r²SCAN + one-dimensional multiphonon theory with HSE06 coupling predicts that Sc_Si–H_i in 4H-SiC (on the quasi-cubic site of Si, net spin 1 μB at charge -1 and 0 μB at charge -2, in a metastable form at charge -1) (remark: one charge is never the lowest (negative U); from an extrapolated curve; other routes probably dominate; such values missed their lab check badly, and real capture can be far faster) has a σp (direct multiphonon, 300 K, q = -2) of 8e-17 cm². DD-r²SCAN + one-dimensional multiphonon theory with HSE06 coupling predicts that interstitial Ni in monoclinic HfO2 (space group P21/c) (net spin 1 μB at charge +1 and 0 μB at charge 0) (remark: a lower electronic state was found; one vibration describes it poorly; other routes probably dominate; such values missed their lab check badly, and real capture can be far faster) has an electron capture cross section by direct multiphonon emission at 300 K for the defect in charge state +1 of 1.9e-17 cm². HISS + one-dimensional multiphonon theory with HSE06 coupling gives a N_O center in corundum (Al2O3) (net spin 1 μB at charge 0 and 0 μB at charge -1) (remark: other routes probably dominate; such values missed their lab check badly, and real capture can be far faster) a σp (direct multiphonon, 300 K, q = -1) of 5.7e-20 cm².